Calculations on Li3Sn4Se8 (C2/m) with r2SCAN+rVV10 yield a volumetric mass density of 5.38 g cm⁻³, a formation energy with respect to competing phases of 34 meV/atom, a cohesive energy Ec of 3.41 eV atom⁻¹ and a total DOS at the Fermi energy of 0.21 per eV per atom.
Calculations on the La2NiOsO6 (10-11) surface (R-3) with r2SCAN meta-GGA yield a surface formation energy of 1.30 J/m^2.